{"compound": "AgHg2InSe4", "space_group": "I-42m", "method": "PBEsol", "bulk elastic modulus [GPa]": 53}
{"compound": "TiSn3S8", "space_group": "R-3m", "method": "GAM", "heat of formation [eV/atom]": -0.34}
{"compound": "Ti2TaC2", "space_group": "C2/c", "method": "WC", "remark": "doubtful: it includes the strain energy of another functional's geometry", "heat of formation [eV/atom]": -0.78}
{"compound": "ordered Cd0.25Zn0.75O", "space_group": "R3m", "method": "mBJ", "hole effective mass mh* harmonically averaged over directions [mₑ]": 1.058}
{"compound": "tetragonal BaO2", "space_group": "I4/mmm", "system": "[001], [110] shear strain component = +2.4%", "measured": "unstrained BaO2 (C11, I4/mmm): static permittivity 10.7 (at 2 MHz)", "method": "PBEsol", "static dielectric constant": 16.1}
{"compound": "Na6OTe2", "space_group": "Fm-3m", "method": "PBEsol", "mean atomic volume [Å³/atom]": 24.5}
{"compound": "WO2", "space_group": "Fm-3m", "method": "LDA", "density of states N(E) averaged over approximately EF ± 0.2 eV [states/eV per atom]": 1.330, "average Fermi velocity [10⁵ m/s]": 2.206}
{"compound": "stannite Ag2CoSnS4", "system": "(100) in-plane biaxial strain of +0.8%", "method": "PBEsol", "mean atomic volume [Å³/atom]": 21.4}
{"compound": "BaLaIr", "space_group": "P3m1", "method": "r2SCAN", "mean atomic volume [Å³/atom]": 39.1}
{"compound": "BaZn2PtAu", "space_group": "I4mm", "method": "PBEsol", "remark": "without LO-TO splitting", "highest-frequency Γ mode without LO–TO splitting [cm^-1]": 169}
{"compound": "MgNiAgIn", "space_group": "F-43m", "method": "PBEsol", "bulk elastic modulus [GPa]": 102}
{"compound": "NaMgBN2", "space_group": "I-4m2", "method": "GW (G0W0 from r2SCAN)", "calculated band gap [eV]": 3.91}
{"compound": "K3Ta2BiO9", "space_group": "P-3m1", "system": "+1.5% biaxial strain in the (0001) plane", "method": "PBEsol", "E_strained − E_unstrained [meV per atom]": 5.570, "direction-averaged in-plane stress σip (positive for tension) [GPa]": 4.440}
{"compound": "TlGeSbBr6", "space_group": "P312", "method": "r2SCAN", "hole effective mass mh* harmonically averaged over directions [mₑ]": 0.555}
{"compound": "PtS2Cl6", "space_group": "P-1", "system": "at a pressure of 2 GPa", "method": "r2SCAN+D3(BJ)", "calculated band gap [eV]": 1.99}
{"compound": "Ru6GeSi2", "space_group": "P-62m", "method": "HSE06", "density of states N(E) averaged over approximately EF ± 0.2 eV [states/eV per atom]": 0.257}